DFT results

| Formula | Space group | Method | Result | expt. |
|---|---|---|---|---|
| triclinic NiU3O10 | P-1 | r2SCAN+U | crystallographic density D_x 7.70 g/cc; energy above the convex hull of competing phases -19 meV per atom | - |
| orthorhombic Cu2SiSe3 | Imm2 | hybrid DFT (HSE06) | calculated direct band gap 0.65 eV; crystallographic density D_x 5.16 g/cc | Cu2SiSe3 (β, monoclinic, Cc): density 5.237 g/cm³ (X-ray density) |
| K3W2Cl9 | R3 | r2SCAN+U | net magnetization 0.00 μB per atom | - |
| orthorhombic MnTi2O5 | Cmcm | DFT (PBE) | calculated direct band gap 0.77 eV | - |